compound & space group & theory & remark & energy of mixing from MoP2 and MoAs2 in the C2/m structure [meV/atom] \\
\hline
Mo$_{2}$AsP$_{3}$ & No. 8 & optB88-vdW & doubtful: it includes the strain energy of another functional's geometry & 29.60 \\